Computed values

compound, space group, system, theory, formation energy from the elements [eV atom⁻¹]
trigonal Mo2Zn3N4, #156, -, r2SCAN meta-GGA, -0.37
monoclinic BaTlF5, #15, -, r2SCAN+rVV10, -3.06
HfNbCu2, P3m1, -, r2SCAN meta-GGA, -0.03
triclinic Sn2La2O5, #2, -, r2SCAN+rVV10, -2.69
LaNi2Au3Sb4, Pm, -, r2SCAN+rVV10, -0.32
AgSbTeSe, R3m, -, r2SCAN+rVV10, -0.15
Mo2Sb3P2, Pmm2, -, r2SCAN+rVV10, -0.30
MgSi2Se5, Cmcm, -, r2SCAN+rVV10, -0.72
rhombohedral ordered Na0.5Li0.5Sn, #166, -, r2SCAN meta-GGA, -0.24
orthorhombic SrGePN3, #33, -, r2SCAN+rVV10, -0.85
SrNi5, Pnma, -, r2SCAN meta-GGA, 0.03
monoclinic SnTi2O5, #12, -, r2SCAN+rVV10, -2.77
triclinic In3AsS6, #2, -, r2SCAN+rVV10, -0.62
hexagonal GeWN3, #194, nonmagnetic calculation, r2SCAN meta-GGA, -0.35
tetragonal TiGeMoO6, #113, -, HSE06 hybrid DFT, -2.22
monoclinic GeW2O6, #11, -, r2SCAN+rVV10, -2.04